r2SCAN+D4 run on Be₂CdSe₂Te in Cmc2₁ finished: mean atomic volume = 22 Å^3/atom